First-principles data

Gd3Ag2Al7 (space group R-3m) / DFT (r2SCAN) / permittivity at 633 nm (ε1) 2.4 / permittivity at 633 nm (ε2) 26
Ni20Zn3B6 (space group Fm-3m) / DFT (r2SCAN) / permittivity at 633 nm (ε1) -8.7 / permittivity at 633 nm (ε2) 18
Hf3Fe2Ir (space group P4/mmm) / DFT (r2SCAN) / permittivity at 633 nm (ε1) 6.3 / permittivity at 633 nm (ε2) 19
CaSc2Pd3 (space group P4/mmm) / DFT (r2SCAN) / permittivity at 633 nm (ε1) -5.2 / permittivity at 633 nm (ε2) 6.2